{"formula": "AlLiSe2", "sg": "Pna21, orthorhombic", "xc": "SevenNet-l3i5+D3(BJ) (machine-learned potential)", "E_form [eV/atom]": -1.07}